[HSE06] O-vacancy defect near the interface between SiO2 and Si(111), 2.2 Å into the amorphous SiO2 from interface 2, at a site bonded to 2 Si (remark: one site in one model; a metastable level; the carrier is trapped on other atoms nearby; its rebonding leaves an atom further out short of a bond; this method missed its lab check): thermodynamic transition level ε(+2/+1) relative to the Si valence band maximum = 0.15 eV, E_CBM(Si) − ε(+2/+1) = 0.97 eV, Et − Ev (+2/+1), a-SiO2 = 3.77 eV, energy from the +2/+1 transition level up to the amorphous SiO2 CBM = 3.70 eV